Simulation summary

polar orthorhombic (Pca21) ZrO2 with Al on 3.12% of the cation sites and Cl on 1.56% of the anion sites, stress-free, one quasi-random Zr31AlO63Cl cell, uniform polarization reversal with oxygen crossing the cation planes, through Pbcm; DFT (LDA) (remark: the same calculation in r2SCAN+rVV10 missed its lab check; real films switch at far lower fields); homogeneous-switching coercive field from the path's steepest slope, forward: 13.0 MV/cm; intrinsic coercive field from the maximum slope of the switching path, backward: 13.0 MV/cm
non-polar orthorhombic (Pbcn) HfO2 with La on 12.5% of the cation sites and compensating vacancies on 3.12% of the O sites, with the dopants filling adjacent cation planes in turn, normal to the polar phase's c axis, stress-free, Hf28La4O62 cell; DFT-r2SCAN (remark: not checked against measurements); minimum pseudocubic lattice parameter: 5.004 Å; intermediate pseudocubic lattice constant: 5.255 Å; largest of the three pseudocubic cell lengths: 5.690 Å
holmium-doped HfO₂ in the polar Pca2_1 phase, Ho on 12.5% of cation sites with compensating V_O on 3.12% of O sites, stress-free, one quasi-random Hf28Ho4O62 cell; DFT (LDA) (remark: not checked against measurements); mean high-frequency relative permittivity: 5.01
InGaZnO₄ (space group P2/m, #10), Li(Zn)-N(O) pair, with its cations ordered, on the O site with 2 Ga + 2 Zn neighbours at a mean 2.03 Å, net spin 2 μB at charge +2 and 1 μB at charge +1, in a metastable form at charge +2; HISS (remark: one charge is never the lowest (negative U); this method missed its lab check); (2+/+) thermodynamic transition level above the valence band edge: 1.45 eV; (2+/+) thermodynamic transition level below the conduction band edge: 2.59 eV
intermediate in the gas-phase exchange of ligands between TiBr₄ and Ga(CH₃)₃ to give Ti(CH₃)Br₃ and Ga(CH₃)₂Br, singlet, with both the old and the new bonds; ωB97X-D3(BJ); d(Ga–Br) for the bond formed by the reaction: 2.51 Å; gallium-bromine bond order from Mayer analysis for the bond that the reaction forms: 0.41
Pt_2 on clean InP(110), lowest form found, including any reaction with the surface; DFT-PBEsol (remark: the same calculation in r2SCAN+rVV10 missed its lab check; an atom lies within the surface; may include a change of the surface itself; it reacts with the surface, and a lower structure may well be missing); binding energy per atom relative to isolated adatoms (positive = bound): 0.05 eV
monoclinic HfO2 (space group P21/c), Sr on Hf's site next to W on Hf's site, charge -2, spin 1, about C1 symmetry, nucleus: Hf with 7 O at 2.04 to 2.24 Å, 3.53 Å from the atom with the most spin; DFT-HSE06 (remark: hardly checked against measurements for such a metal; the isotropic part lacks core polarization); isotropic component of the ¹⁷⁷Hf hyperfine tensor: 4.36 MHz; dipolar ¹⁷⁷Hf hyperfine coupling constant T (A∥ = a_iso + 2T): 0.21 MHz
clean Si(111)-2×2 with adatoms, neutral N atom on Si's site, 1.54 nm² cell; RPBE//r2SCAN+rVV10 (remark: r2SCAN+rVV10 missed its lab check; includes a rearrangement of the surface); segregation energy, sixth layer → adatom position, negative if favourable: -0.35 eV; segregation energy from layer 6 to an outermost-layer site under an adatom, negative if favored: -1.10 eV; segregation energy from layer 6 to a threefold site in the outermost layer, negative if favored: -2.17 eV; E_seg(6→2), negative = favourable: -1.13 eV; E_seg(6→3), negative = favourable: -1.06 eV
zincblende GaAs (space group F4̄3m, #216), S(As), in its lowest form at each charge; DD-r2SCAN; defect relaxation volume in charge state +1 at EF = E_VBM: -1.9 Å³; relaxation volume at charge +1, Fermi level at the bottom of the conduction band: 16.4 Å³; linear strain dependence of the formation energy under in-plane biaxial tension on (001), defect charge +1, Fermi level pinned at the valence band edge: 10 meV/%; rate of change of formation energy with axial tensile strain, stress applied along [110] only, charge +1, electron chemical potential at the valence band maximum: 5 meV/%
wurtzite AlN, B(Al)-Ca(Al) pair, charge +1, spin 1, about C1 symmetry, nucleus: Al with 4 N at 1.84 to 1.92 Å, 1.88 Å from the atom with the most spin; PBEsol on HSE06 geometries (remark: the isotropic part lacks core polarization); ²⁷Al Fermi contact coupling A_iso: -20.0 MHz; ²⁷Al dipolar hyperfine coupling b (A∥ = a_iso + 2b): 0.64 MHz
hydroxylated anatase TiO₂(001) surface (4.7 terminal OH/nm²), surface O atom (bonded to H and Ti, and to C of the adsorbate; donating an H bond to O; 0.3 Å above the adsorbate-free surface's top heavy atom) beside intact adsorbed butanal, coverage 0.78 per nm²; r2SCAN+rVV10 (remark: the real surface's full reconstruction is left out; at best metastable, as a reacted form is lower; a bond of the surface opens); internuclear distance of the oxygen-hydrogen bond: 0.98 Å; internuclear distance of the oxygen-titanium bond: 2.13 Å; O(surface)-C(adsorbate) bond distance: 1.46 Å; d(H···O) of the donated H-bond: 2.17 Å
a-In–Ga–Zn–O with cation ratio In:Ga:Zn = 1:2:1, O atom (bonded to 2 Ga and 1 Zn at 1.87 to 1.93 Å), defect-free, quenched sample 7; r2SCAN with semicore states (remark: such values missed their lab check; a learned potential made the glass); ¹⁷O quadrupole coupling constant (C_Q): 4.83 MHz
HfZrO4 (space group Pc), W on Hf's site next to a vacancy of Hf, polar orthorhombic phase, Hf and Zr in alternate (001) planes, charge -1, spin 1/2, about C1 symmetry, nucleus: Hf with 7 O at 2.02 to 2.26 Å, 2.12 Å from the atom with the most spin; DD-PBE0 on HSE06 geometries (remark: this charge is never the stable one); N↑ − N↓ in the atom's Voronoi cell: -0.012 electrons
second transition state in the aqueous cleavage of the Si-Si bond of SiH2(NH2)-SiH3 (a cluster model of silicon-rich nitride) by HF, 3 further explicit waters, etchant at 1 mol/L, associative path; at this point: Si-O forms; ωB97M-V/SMD//B3LYP-D4 (remark: a structure keeps a stray imaginary mode); Wiberg index of the scissile Si–Si bond to the leaving group: 0.89; IAO atomic charge at the Si centre: 0.94 e; IAO-derived partial atomic charge on the Si being displaced: 0.27 e; WBI of the forming Si–O bond: 0.10
the reaction Ir(MeCp)(cod)* → Ir(MeCp)* + cod* on Ir(211) precovered with 5.5 H per nm², 1.82 nm² cell, cod: 1,5-cyclooctadiene; r2SCAN+rVV10//rev-vdW-DF2 (remark: the same calculation in rev-vdW-DF2 missed its lab check on clean surfaces' barriers; an adsorbate's ring lies on the surface, and has nearly left its metal; the barrier may be far too high, as the path may not begin at the reactant's lowest pose; a lower path may have been missed); activation barrier relative to the adsorbed reactant: 0.77 eV
diamond cubic Si, Zn(Si)-Coᵢ pair, charge -1, spin 1, about C3v symmetry, nucleus: Si with 4 Si at 2.34 to 2.37 Å, 4.44 Å from the atom with the most spin, mean of 6 alike; DD-PBE0 on HSE06 geometries; N↑ − N↓ in the atom's Voronoi cell: 0.013 electrons
ligand redistribution RhCl(PF₃)₂(g) + Al(C₂H₅)₃(g) → Rh(C₂H₅)(PF₃)₂(g) + Al(C₂H₅)₂Cl(g); PW6B95-D3(BJ)//ωB97X-D3(BJ) (remark: not checked against measurements); enthalpy change from reactants to products at 298 K: -111.0 kJ/mol
the aqueous cleavage of the Si-C bond of SiF3-CH=CH2 (a cluster model of a low-k film, as made or after a plasma) by HF, 3 further explicit waters, etchant at 1 mol/L, associative path; PBE0-D3(BJ)/SMD//B3LYP-D4 (remark: this method missed its lab check); effective activation Gibbs energy at 25 °C (maximum rise above the lowest preceding minimum, reactants included): 102.9 kJ/mol; log₁₀(k_TST/s⁻¹) per bond (25 °C, [etchant] = 1 M): -5.2
clean diamond(100)-(2×1) surface with symmetric dimers, Cl atom (in CH2AlCl; bonded to Al) of reacted AlMe2Cl (split into CH2AlCl (on C), CH3 (on C) and H (on C)), coverage 0.99 per nm²; PBEsol ΔSCF on r2SCAN+rVV10 geometries (remark: not checked against measurements; other products may be lower); Cl 2p3/2 CLS relative to Cl bonded to Al in gas-phase dimethylaluminium chloride: -0.17 eV
α-cristobalite SiO₂(101) surface with 4.9 single silanol groups per nm², band of the rock of SiH3 bonded to O (2 modes per cell) at the reacting site after the step O-H* + SiH3(NiPr2) → O-SiH3* + HNiPr2, 1.6 nm² cell; DFT-PBEsol (remark: not checked against measurements; another conformer than in r2SCAN+rVV10; the product may have lower forms; less sure, as it couples to atoms that were held; rough, from few k-points); IR intensity per cell summed over both in-plane directions: 220 km/mol
an α-In2Se3-type monolayer of Ga2Se2Te (Se-Ga-Se-Ga-Te from the bottom), the polar form is the one with its fourfold metal below, uniform polarization reversal at fixed lattice, starting with the fourfold metal below and sixfold above, s is the path length over all atoms; r2SCAN+rVV10 (remark: not checked against measurements; the gap closes away from the polar form, so it's sensitive to the k-mesh); relative energy at s = 4.71 Å: 22.9 meV per 5-atom cell
hydroxylated α-Al2O3(0001), with 15.3 bridging OH per nm², band of the C-C stretch of CH2 bonded to C and Si (mixed with the rock of CH3 bonded to C; the higher in wavenumber of 2 such; one mode per cell) at the reacting site after the step O-H* + Si(nPr)Cl3 → O-Si(nPr)Cl2* + HCl, 1.4 nm² cell; DFT-PBEsol (remark: not checked against measurements; the product may have lower forms); IR band intensity per simulation cell (electric field along the surface normal): 0.7 km/mol
aqueous [Cu(C8H4O4)(H2O)4], square pyramidal, doublet, ligand bound by 1 carboxyl O; ligand, in any protonation state: phthalate; B3LYP-D4/C-PCM with 12 explicit outer waters; mean Cu–O_carboxyl distance: 1.971 Å; d_avg(Cu–OH₂): 2.103 Å; number of solute–H···OH₂ hydrogen bonds to the outer waters: 5; number of hydrogen bonds donated to the solute by outer-shell water molecules: 6
a-GaZnO (Ga:Zn = 2:1), O atom (bonded to 2 Ga and 1 Zn; 3.77 Å from the defect) at an O vacancy holding one H (charge -1; as H on metal; the missing O was bonded to 2 Ga and 1 Zn; nearest metals Ga at 1.6 Å, Zn at 1.8 Å, Ga at 3.1 Å, Zn at 3.4 Å and Ga at 3.5 Å); DFT-r2SCAN (remark: not checked against measurements; a learned potential made the glass; metals trap two of the electrons; without the cell's charged background, about 0.2 eV higher per unit of positive charge; with the core hole its sign may differ); O 1s BE shift (initial state only) vs. mean O BE of the defect-free film: 0.08 eV; O 1s BE shift (initial state only, same atom, defective minus pristine): -0.06 eV
rocksalt MgO, Ti(Mg)-Hᵢ pair, charge 0, spin 1/2, about Cs symmetry, nucleus: Ti with 1 H at 1.62 Å and 6 O at 2.15 to 2.18 Å, part of the defect and with the most spin; DFT-HSE06 (remark: transition-metal guests' couplings missed their lab check; the orbital term is left out, and may be large); axial component of the ⁴⁷Ti hyperfine tensor, (A∥ − a_iso)/2: 16.4 MHz
Ge(111) surface with each topmost Ge atom bonded to one H atom, etch step (*Ge)GeF3 + HF(g) + H2O(g) → *GeH + GeF4(g) + H2O(g) (HF breaking the last Ge-Ge back bond, with H2O as the proton's relay; once the site has reacted with 2 HF), 1.25 nm² cell; HSE06-D3(BJ)//r2SCAN+rVV10 with a ωB97M-V cluster correction (remark: not checked against measurements; may include the relief of strain in an etched pit; other bonds change too); ΔE (separated reactants → adsorbed products): 0.38 eV
a-In–Ga–Zn–O with cation ratio In:Ga:Zn = 1:1:2, O atom (bonded to 1 In, 1 Ga and 2 Zn; 2.75 Å from the defect) at an O vacancy holding two H (charge 0; as two H on metals; the missing O was bonded to 2 In and 2 Zn; nearest metals Zn at 1.8 Å, In at 2.2 Å, In at 2.4 Å, Zn at 2.6 Å and Ga at 3.3 Å); DFT-r2SCAN (remark: such values missed their lab check; a learned potential made the glass); ¹⁷O quadrupole coupling constant (C_Q): 1.86 MHz; electric field gradient asymmetry parameter: 0.82
tungsten vacancy near the interface of amorphous HfO₂ on monolayer WS₂, 3.1 Å into the monolayer WS2 from interface 2, at a site bonded to 6 S; HSE06+D3(BJ) (remark: one site in one model; the carrier is trapped on other atoms nearby; this method missed its lab check); isotropic W-183 hyperfine coupling constant of the atom with the largest spin density, charge state +1: -26.4 MHz
monoclinic ZrO2 (space group P21/c), In on Zr's site, charge 0, spin 1/2, about C1 symmetry, nucleus: O with 2 Zr at 2.04 to 2.11 Å and 1 In at 2.10 Å, 2.72 Å from the atom with the most spin; r2SCAN on HSE06 geometries (remark: a lower, rearranged state exists); ¹⁷O nuclear quadrupole coupling e²Qq/h: -2.31 MHz; N↑ − N↓ in the atom's Voronoi cell: 0.033 electrons
a-InGaO (In:Ga = 1:2), Ga atom (neighbours O at 1.83, 1.85, 1.89 and 1.91 Å; nearest metal Ga at 3.04 Å; 3.76 Å from the defect) at an O vacancy (charge +2; the missing O was bonded to 1 In and 2 Ga; nearest metals In at 2.1 Å, Ga at 2.2 Å, Ga at 2.4 Å, Ga at 3.0 Å and Ga at 3.7 Å); HSE06 ΔSCF on r2SCAN geometries (remark: not checked against measurements; a learned potential made the glass; includes a lasting rearrangement of the glass; without the cell's charged background, about 0.2 eV higher per unit of positive charge); core-electron binding energy shift ΔCEBE of Ga 2p from the Ga mean in the defect-free film: 0.52 eV
Pt(111) (clean surface), C atom (bonded to H and 2 O) of intact adsorbed HCOOH, coverage 0.94 per nm²; RPBE ΔSCF on r2SCAN+rVV10 geometries; C 1s BE (vs. EF, one-point calibration to experiment): 287.37 eV
NH3 adsorbed on Ru(0001) precovered with 1.9 (MeCp) per nm², 1.59 nm² cell; rev-vdW-DF2 (remark: this method missed its lab check on clean surfaces; the clean surface's cell may differ in width); shift in adsorption energy vs. the clean surface (positive if weaker): 0.34 eV